- a 6-atom Bi cluster on monolayer 1T-SnS2, lowest form found, unreacted with the surface: HSE06+D3(BJ)//r2SCAN+rVV10 (remark: the same calculation in r2SCAN+rVV10 missed its lab check) energy released per atom on forming the adsorbed cluster from free gas-phase atoms (positive if exothermic) 2.34 eV, fragmentation energy into adsorbed clusters of 4 and 2 atoms 1.75 eV